| Formula | Symmetry | Method | Calculated E_gap [eV] |
|---|---|---|---|
| BaMgAu2Si2 | P-3m1 | r2SCAN+D3(BJ) | 0.00 |